DFT results

When the reaction [CH3][N]1[Si]2[N]([CH3])[C]12[CH3]* → cyclo[C(CH3)(NCH3)N(CH3)Si]* on Ru(10-11) is calculated with harmonic transition-state theory on r²SCAN+rVV10//rev-vdW-DF2 (remark: the same calculation in rev-vdW-DF2 missed its lab check on barriers; a pose with a barely broken bond is lower; further bonds break past the saddle), the common logarithm of the rate constant of the back reaction in s⁻¹ at 300 °C is 8.9.
When the bond-breaking step that turns adsorbed SiH₃I into adsorbed SiH₃ plus iodine adatom on Si/Ti-terminated Ti₅Si₃(0001) is calculated with harmonic transition-state theory on r²SCAN+rVV10//rev-vdW-DF2 (remark: the same calculation in rev-vdW-DF2 missed its lab check on barriers; run without spin, with rev-vdW-DF2's change with spin added; the program warned about an electronic state; it probably has a faster way to split), the log10 kb (s⁻¹ per site, unit coverages) at 300 °C is -6.1 and the log10 of the reactive uptake coefficient per gas-surface collision at T = 300 °C is 0.0.
When the reaction Al(C2H5)(CH3)* → Al(CH3)* + C2H5* on Al-terminated γ-TiAl(110) is calculated with harmonic transition-state theory on RPBE//rev-vdW-DF2 (remark: no saddle, as the path falls straight to the products; a reactant or product has no intact minimum), the log10 kb (s⁻¹ per site, unit coverages) at 300 °C is 9.5.
When the reaction HCl* + O* → OH* + Cl* on Al-terminated Al3Ti(110) is calculated with harmonic transition-state theory on optB88-vdW//rev-vdW-DF2 (remark: the same calculation in rev-vdW-DF2 missed its lab check on barriers; no saddle was found on the path), the log10 kb (s⁻¹ per site, unit coverages) at 300 °C is 10.3.